Simulation summary

slab model of the tetragonal HfO2 (110) surface (P42/nmc, free-standing, 2 cation layers), Miller indices referred to a 3.6 × 3.6 × 5.2 Å cell, 2 H2O adsorbed per 26 Å² surface cell on each side
functional: r2SCAN+rVV10
remark: not checked against measurements
cation sublattice layer spacing L1–L2 (L1 at the surface, both faces averaged): 2.542 Å

slab model of the tetragonal Hf0.5Zr0.5O2 (100) surface (P42/nmc, free-standing, 8 cation layers), 4 H2O adsorbed on each side of the slab per 37 Å² cell, Hf and Zr on alternating planes, indexed to a 3.6 × 3.6 × 5.2 Å bulk cell
functional: r2SCAN+rVV10
remark: not checked against measurements
cation sublattice layer spacing L1–L2 (L1 at the surface, both faces averaged): 1.599 Å
cation sublattice layer spacing L2–L3 (L1 at the surface, both faces averaged): 1.925 Å
cation sublattice layer spacing L3–L4 (L1 at the surface, both faces averaged): 1.697 Å
cation sublattice layer spacing L4–L5 (L1 at the surface, both faces averaged): 1.882 Å

a free-standing (011) film of 8 cation layers cut from polar orthorhombic (Pca21) ZrO2, polar axis c, with 1 × (O²⁻ added on the positive face and O²⁻ taken off on the negative face) per 38 Å² cell
functional: r2SCAN+rVV10
remark: not checked against measurements; it may have no barrier to the lower form; only metastable
distance between cation planes 1 and 2, counting from the positively polarised side: 1.869 Å
distance between cation planes 2 and 3, counting from the positively polarised side: 1.703 Å
distance between cation planes 3 and 4, counting from the positively polarised side: 1.710 Å
distance between cation planes 4 and 5, counting from the positively polarised side: 1.725 Å
distance between cation planes 5 and 6, counting from the positively polarised side: 1.812 Å
distance between cation planes 6 and 7, counting from the positively polarised side: 1.802 Å

freestanding anatase-phase (I41/amd) TiO2 nanosheet with (101) faces and 4 cation layers, 2 by 1 cell, each surface having taken up 1 NH3 for every 39 Å²
functional: r2SCAN+rVV10
remark: not checked against measurements; sensitive to the arrangement of H
cation sublattice layer spacing L1–L2 (L1 at the face with the higher vacuum level E_vac): 3.517 Å
cation sublattice layer spacing L2–L3 (L1 at the face with the higher vacuum level E_vac): 3.493 Å
cation sublattice layer spacing L3–L4 (L1 at the face with the higher vacuum level E_vac): 3.516 Å

(11-20)-cut slab of B4 (wurtzite, P63mc) GaN with 7 cationic layers and vacuum on both sides, before adsorption
functional: r2SCAN+rVV10
remark: not checked against measurements
cation sublattice layer spacing L1–L2 (L1 at the surface, both faces averaged): 1.337 Å
cation sublattice layer spacing L2–L3 (L1 at the surface, both faces averaged): 1.655 Å
cation sublattice layer spacing L3–L4 (L1 at the surface, both faces averaged): 1.579 Å

freestanding Ga2O3 membrane with (001) faces and 6 cation layers, taken from the β polymorph (C2/m), hkl for a 12.2 × 3.0 × 5.8 Å cell, 2×1 in-plane cell, +1 H2O per face per 37 Å²
functional: r2SCAN+rVV10
remark: not checked against measurements
cation sublattice layer spacing L1–L2 (L1 at the surface, both faces averaged): 2.723 Å
cation sublattice layer spacing L2–L3 (L1 at the surface, both faces averaged): 2.930 Å
cation sublattice layer spacing L3–L4 (L1 at the surface, both faces averaged): 2.710 Å